DFT results

trigonal indium gallium nitride (In2GaN3) (space group P3m1, No. 156) was studied in GGA-PBE, where its lattice constant a equals 3.462 angstrom and its unit-cell parameter c equals 16.94 angstrom.
tetragonal C1 N1 Nb2 (space group P4/mmm, No. 123) was studied in r²SCAN, where its lattice constant a equals 3.140 angstrom, its unit-cell parameter c equals 4.457 angstrom, its ρ_calc equals 8.006 g/cc, its average distance from each atom to its closest neighbor equals 2.220 angstrom and its mean separation ⟨d⟩ between carbon and its 6 closest neighbors equals 2.223 angstrom.